DFT results

According to PBEsol, LaGaAl (Amm2) has a Hill-averaged Poisson ratio of 0.198, a polycrystalline P-wave velocity of 5.053 km/s, a polycrystalline transverse sound velocity of 3.101 km/s and an elastic Debye temperature θD of 354.4 K. According to PBEsol, cubic AlCZr3 (No. 221) has a Hill-averaged Poisson ratio of 0.254, a polycrystalline P-wave velocity of 6.702 km/s, a polycrystalline transverse sound velocity of 3.849 km/s and an elastic Debye temperature θD of 485.6 K. At the r2SCAN level, cubic BaF2 (fluorite (C1) input geometry) shows a Hill-averaged Poisson ratio of 0.317, a polycrystalline P-wave velocity of 4.428 km/s, a polycrystalline transverse sound velocity of 2.292 km/s and an elastic Debye temperature θD of 282.6 K. Experiment gives BaF2 (Fm-3m) a Poisson's ratio of 0.307 (298 K, Hill average of single-crystal elastic constants), a longitudinal speed of sound of 4.342 km/s (fluorite, 298 K, Hill average, pulse superposition), a transverse speed of sound of 2.284 km/s (fluorite, 298 K, Hill average, pulse superposition) and a Debye temperature of 286 K (fluorite, low-temperature limit). According to PBEsol, Tl2SBr6 (Fm-3m) has a Hill-averaged Poisson ratio of 0.303, a polycrystalline P-wave velocity of 2.386 km/s, a polycrystalline transverse sound velocity of 1.268 km/s and an elastic Debye temperature θD of 138.3 K. According to PBEsol, cubic F6MgTi (No. 225) has a Hill-averaged Poisson ratio of 0.282, a polycrystalline P-wave velocity of 7.081 km/s, a polycrystalline transverse sound velocity of 3.899 km/s and an elastic Debye temperature θD of 533.2 K. According to PBEsol, cubic CdF6Tl2Zn (No. 225) has a Hill-averaged Poisson ratio of 0.366, a polycrystalline P-wave velocity of 3.723 km/s, a polycrystalline transverse sound velocity of 1.713 km/s and an elastic Debye temperature θD of 231.3 K. According to PBEsol, cubic Ca2FN (No. 227) has a Hill-averaged Poisson ratio of 0.237, a polycrystalline P-wave velocity of 6.667 km/s, a polycrystalline transverse sound velocity of 3.913 km/s and an elastic Debye temperature θD of 523.1 K. According to r2SCAN, cubic AsRhTe (No. 198) has a Hill-averaged Poisson ratio of 0.232, a polycrystalline P-wave velocity of 5.329 km/s, a polycrystalline transverse sound velocity of 3.149 km/s and an elastic Debye temperature θD of 383.4 K. According to N12, cubic H6NaRuY (No. 216) has a Hill-averaged Poisson ratio of 0.223, a polycrystalline P-wave velocity of 5.523 km/s, a polycrystalline transverse sound velocity of 3.299 km/s and an elastic Debye temperature θD of 519.6 K. At the PBEsol level, cubic C4Hf3W (No. 221) shows a Hill-averaged Poisson ratio of 0.215, a polycrystalline P-wave velocity of 6.364 km/s, a polycrystalline transverse sound velocity of 3.836 km/s and an elastic Debye temperature θD of 557.8 K. At the r2SCAN level, cubic IrTa3 (No. 223) shows a Hill-averaged Poisson ratio of 0.279, a polycrystalline P-wave velocity of 4.958 km/s, a polycrystalline transverse sound velocity of 2.746 km/s and an elastic Debye temperature θD of 354.0 K. At the PBEsol level, cubic Ba2O6PtZr (No. 225) shows a Hill-averaged Poisson ratio of 0.273, a polycrystalline P-wave velocity of 6.126 km/s, a polycrystalline transverse sound velocity of 3.424 km/s and an elastic Debye temperature θD of 475.8 K. According to r2SCAN, monoclinic InN3W (No. 11) has a Hill-averaged Poisson ratio of 0.339, a polycrystalline P-wave velocity of 4.191 km/s, a polycrystalline transverse sound velocity of 2.071 km/s and an elastic Debye temperature θD of 279.1 K. At the r2SCAN level, monoclinic Ag2HfIn (No. 10) (remark: doubtful) shows a Hill-averaged Poisson ratio of 0.387, a polycrystalline P-wave velocity of 3.511 km/s, a polycrystalline transverse sound velocity of 1.509 km/s and an elastic Debye temperature θD of 187.1 K. According to LDA, cubic CaIn3 (No. 221) has a Hill-averaged Poisson ratio of 0.255, a polycrystalline P-wave velocity of 3.492 km/s, a polycrystalline transverse sound velocity of 2.004 km/s and an elastic Debye temperature θD of 229.7 K. At the PBEsol level, cubic AlNY3 (No. 221) shows a Hill-averaged Poisson ratio of 0.200, a polycrystalline P-wave velocity of 6.265 km/s, a polycrystalline transverse sound velocity of 3.838 km/s and an elastic Debye temperature θD of 456.6 K. According to PBEsol, half-Heusler CoSnV has a Hill-averaged Poisson ratio of 0.337, a polycrystalline P-wave velocity of 5.526 km/s, a polycrystalline transverse sound velocity of 2.739 km/s and an elastic Debye temperature θD of 365.6 K. At the r2SCAN level, cubic CScZr3 (No. 221) shows a Hill-averaged Poisson ratio of 0.278, a polycrystalline P-wave velocity of 6.098 km/s, a polycrystalline transverse sound velocity of 3.379 km/s and an elastic Debye temperature θD of 412.8 K. According to r2SCAN, cubic CuNb3 (No. 223) has a Hill-averaged Poisson ratio of 0.330, a polycrystalline P-wave velocity of 5.592 km/s, a polycrystalline transverse sound velocity of 2.820 km/s and an elastic Debye temperature θD of 369.1 K. According to HISS, cubic Cl6GeSr (No. 225) has a Hill-averaged Poisson ratio of 0.344. At the PBEsol level, cubic Co2SnY (No. 225) shows a Hill-averaged Poisson ratio of 0.287, a polycrystalline P-wave velocity of 5.147 km/s, a polycrystalline transverse sound velocity of 2.811 km/s and an elastic Debye temperature θD of 371.2 K. According to r2SCAN, monoclinic AlFe4GaPt4 (No. 10) has a Hill-averaged Poisson ratio of 0.387, a polycrystalline P-wave velocity of 4.339 km/s, a polycrystalline transverse sound velocity of 1.865 km/s and an elastic Debye temperature θD of 260.9 K. According to HISS, cubic Ba2MnO6Ti (No. 225) (remark: not the ground state) has a Hill-averaged Poisson ratio of 0.227, a polycrystalline P-wave velocity of 7.551 km/s, a polycrystalline transverse sound velocity of 4.486 km/s and an elastic Debye temperature θD of 646.3 K. At the PBEsol level, cubic Cu4NiZr (No. 216) shows a Hill-averaged Poisson ratio of 0.325, a polycrystalline P-wave velocity of 5.447 km/s, a polycrystalline transverse sound velocity of 2.775 km/s and an elastic Debye temperature θD of 396.1 K. According to WC, TaIrSi (F-43m) has a Hill-averaged Poisson ratio of 0.329, a polycrystalline P-wave velocity of 5.149 km/s, a polycrystalline transverse sound velocity of 2.599 km/s and an elastic Debye temperature θD of 336.2 K. At the PBEsol level, orthorhombic AgGeY2 (No. 38) shows a Hill-averaged Poisson ratio of 0.276, a polycrystalline P-wave velocity of 4.556 km/s, a polycrystalline transverse sound velocity of 2.534 km/s and an elastic Debye temperature θD of 294.1 K. At the MACE-MPA-0 (machine-learned potential) level, cubic MgOY3 (No. 221) shows a Hill-averaged Poisson ratio of 0.259, a polycrystalline P-wave velocity of 5.356 km/s, a polycrystalline transverse sound velocity of 3.056 km/s and an elastic Debye temperature θD of 356.8 K. At the PBEsol level, TaPtGa (F-43m) shows a Hill-averaged Poisson ratio of 0.327, a polycrystalline P-wave velocity of 4.625 km/s, a polycrystalline transverse sound velocity of 2.344 km/s and an elastic Debye temperature θD of 298.8 K. According to PBEsol, cubic LiNaS (No. 216) has a Hill-averaged Poisson ratio of 0.328, a polycrystalline P-wave velocity of 5.436 km/s, a polycrystalline transverse sound velocity of 2.751 km/s and an elastic Debye temperature θD of 341.6 K. At the r2SCAN level, orthorhombic CuInPt2 (No. 65) shows a Hill-averaged Poisson ratio of 0.351, a polycrystalline P-wave velocity of 4.196 km/s, a polycrystalline transverse sound velocity of 2.011 km/s and an elastic Debye temperature θD of 269.9 K. According to PBEsol, cubic GeOs2Ti (No. 225) has a Hill-averaged Poisson ratio of 0.305, a polycrystalline P-wave velocity of 5.477 km/s, a polycrystalline transverse sound velocity of 2.901 km/s and an elastic Debye temperature θD of 400.1 K. According to PBEsol, orthorhombic CoIrW (No. 44) has a Hill-averaged Poisson ratio of 0.298, a polycrystalline P-wave velocity of 5.355 km/s, a polycrystalline transverse sound velocity of 2.873 km/s and an elastic Debye temperature θD of 402.9 K.